First-principles data

According to r2SCAN+U, MoZrBa2O6 (space group Cm) has a shear modulus of 98 GPa and a Young's modulus of 245 GPa. At the r2SCAN level, LiPaUO6 (space group C2/c) shows a density of 8.55 g/cm³, an energy above competing phases of 11 meV/atom and a cohesive energy of 6.73 eV/atom. At the r2SCAN level, TiMnCa2Sr2Ge2O12 (space group P1) shows a volume of 10.9 Å³ per atom. At the r2SCAN level, CaScCF (space group P21/m) shows a volume of 17.6 Å³ per atom. According to r2SCAN, NiSr2O4 (space group Fd-3m) has a bulk modulus of 105 GPa. According to r2SCAN, VCrCoCaSe6 (space group P1) (remark: the magnetic order is undecided) has a net magnetic moment of 0.60 μB per atom. At the r2SCAN+rVV10 level, Cu2Te (space group Cmcm) shows a density of 7.28 g/cm³, a cohesive energy of 3.56 eV/atom and a states at Fermi level of 0.408 per eV per atom. As measured, Cu2Te (hexagonal, P6/mmm) has a density of 7.34 g/cm³. As measured, Cu2Te (phase not stated) has a cohesive energy of 3.18 eV per atom (heats of formation). At the r2SCAN+rVV10 level, MgSi2Se5 (space group P21) shows a net magnetic moment of 0.00 μB per atom.